DFT results

When HgZn2CdSeTe3 (Cm, No. 8) (-1% (001) biaxial strain) is calculated with r2SCAN+D3(BJ), the energy relative to the unstrained cell is 0.996 meV/atom and the mean in-plane stress, positive in tension is -0.540 GPa.